DFT results

formula, space group, case, functional, remark, γ_surf [J/m²]
Ru₂LaP₂, #139, "(101) face, 7.5 Å slab", PET-MAD-S 1.6 (machine-learned potential), -, 1.64
B₄N₃P, #156, "(112̄0) face, 6.7 Å slab", PET-MAD-S 1.6 (machine-learned potential), -, 0.48
Mg2CaSn2S5, I4/mmm, "(100) surface, 6.0 Å film", PW91, doubtful: it includes the strain energy of another functional's geometry, 0.76
AgInTe₂, #113, "(100) face, 7.3 Å slab", r²SCAN+D3(BJ), doubtful: it includes the strain energy of another functional's geometry, 0.19